DFT results

compound; space group; case; theory; remark; lowest principal component of the activation elastic dipole tensor, transition state minus the orientation average of the ground state (positive if the crystal expands) [eV]; middle eigenvalue of ΔP = P_saddle − ⟨P_ground state⟩, with ⟨ ⟩ the average over orientations (positive for lattice expansion) [eV]; ΔP_max, largest principal elastic dipole of the transition state after subtracting the orientation-averaged ground-state dipole (positive for dilatation of the crystal) [eV]
CaF2; Fm-3m; Hf migration by the interstitial mechanism, path: the lowest for long-range travel, charge +2; DFT (r2SCAN); "a rival form or path lies close; the supercell may bias an open shell's anisotropy; not checked against measurements"; -1.4; 8.0; 12.1